DFT results

| Compound | Symmetry | System | experiment | Method | Calculated VBM–CBM gap [eV] |
|---|---|---|---|---|---|
| ZrNb3C4 | Pmmm | - | - | r2SCAN | 0.0 |
| CdMgTe2 | R3m | - | - | PW91 | 1.3 |
| MoB | P-6m2, hexagonal | on the lattice of MoC | unstrained MoB (β, Cmcm): band gap 0 eV (metallic, no gap) | r2SCAN | 0.0 |
| RuIr | P4/mmm, tetragonal | on the lattice of NbIr | - | LDA | 0.0 |
| AlAs | - | -1.6% uniaxial strain along [001] | unstrained AlAs (F-43m): band gap 2.16 eV (298 K) | GW (G0W0@PBE) | 1.9 |
| ordered Ge0.5Si0.5C | P-6m2, hexagonal | - | - | r2SCAN+D3(BJ) | 1.8 |
| In2GaN3 | P-3m1, trigonal | - | - | HSE06@PBE | 1.4 |
| rock-salt RbI | Fm-3m, cubic | - | band gap 6.1 eV (rocksalt) | PBE+D3(BJ) | 3.8 |
| AlB2-type ZrB2 | P6/mmm | - | - | optB86b-vdW | 0.0 |
| NbRuGe2 | I-4m2, tetragonal | - | - | r2SCAN+rVV10 | 0.0 |
| wurtzite CdS | - | at 4.5 GPa | CdS (wurtzite, P63mc) at ambient pressure: band gap 2.42 eV (at Γ) | PBEsol | 1.2 |
| rock-salt BaSe | - | +0.75% biaxial strain in the (001) plane | unstrained BaSe (NaCl type, Fm-3m): band gap 3.42 eV (single crystal, 2 K, indirect, X conduction band to Gamma valence band) | PBE0@PBE | 3.4 |
| Ba2AlTaO6 | Fm-3m, cubic | - | - | HSE06@PBE | 5.5 |
| 2H-SiC | - | +1% biaxial strain in the (10-10) plane, other dimensions held | unstrained SiC (2H, P63mc): band gap 3.33 eV | r2SCAN+rVV10 | 2.6 |
| CdAu3 | Pm-3m, cubic | - | - | PBEsol | 0.0 |
| rock-salt MgSe | - | - | MgSe (zincblende, F-43m): band gap 4.0 eV | HSE06@PBE | 2.7 |
| LiBaAs | P-6m2, hexagonal | at 1.5 GPa | - | HSE06@PBE | 1.2 |
| YNiSb | F-43m, cubic | - | - | PBEsol | 0.3 |
| Li2Sn | P63/mmc, hexagonal | - | - | PBE | 0.0 |
| cubic BAs | F-43m | at 12 GPa | BAs (cubic, F-43m) at ambient pressure: band gap 1.81 eV | GW (G0W0@PBE) | 1.7 |
| TaCoCuAl | P4mm, tetragonal | - | - | PBE | 0.0 |
| CaAl2Si2-type BaMg2As2 | - | - | - | HSE06@PBE | 1.7 |
| Pt2Si | I4/mmm | +2.25% shear strain between [100] and [001] | - | WC | 0.0 |
| GaN | - | at 12 GPa | GaN (hexagonal, P63mc) at ambient pressure: band gap 3.4 eV | PBE0@PBE | 4.3 |
| AlSb | - | +5.4% shear strain between [001] and [110] | unstrained AlSb (F-43m): band gap 1.63 eV (300 K) | PBEsol | 0.7 |
| antifluorite Li2Te | - | +1.2% uniaxial strain along [111] | - | HSE06 | 3.6 |
| D022 NbAl3 | I4/mmm | -2% uniaxial strain along [110] | unstrained NbAl3 (phase not stated): band gap 0 eV (metallic, no gap) | optB88-vdW | 0.0 |
| Cs2GeF6 | Fm-3m, cubic | - | - | PBEsol | 6.3 |
| SrCaZnN2 | Cmcm, orthorhombic | - | - | HSE06@PBE | 1.8 |
| InGaAlN3 | P3m1, trigonal | -0.8% biaxial strain in the (0001) plane | - | LAK | 1.4 |
| Zr2RuN | P63/mmc | - | - | PBEsol | 0.0 |
| rock-salt TaC | Fm-3m | +3.6% uniaxial strain along [001] | - | PBE | 0.0 |